Computed values

Q: What does r2SCAN+rVV10 give for Cu3PtTe2I3 (space group P-3m1)?
A: The D_calc is 7.10 g/cm3, the energy above the convex hull of competing phases is 26 meV/atom and the cohesion energy is 3.34 eV per atom.